Calculated properties

When Cl substituting for Se in Fr2PdSe2 [Immm] (1 in 14) is calculated with DFT-HSE06, the substitutional energy is -0.21 eV.
We ran DFT-PBEsol on a Si substitutional on In (Si_In) in In2Hf4BN [P-3m1] (1 in 8) and found that its substitutional energy is 0.06 eV.